At the r²SCAN+rVV10 level, Sn₂WMoSe₈ (Imm2) shows a calculated E_gap of 0.00 eV.

According to SevenNet-l3i5 (machine-learned potential), MnFe₂Pt₄Co₅ (Pmmm) has a cell volume per atom of 12.7 Å^3/atom.